Simulation summary

| Formula | Space group | Method | Remark | Formation energy referenced to the P4/mmm phases of Hf2Ru and Nb2Ru [meV/atom] |
|---|---|---|---|---|
| Hf-Nb-Ru compound Hf3NbRu2 | I-4m2, No. 119 | DFT (LDA) | doubtful: it includes the strain energy of another functional's geometry | 3.976 |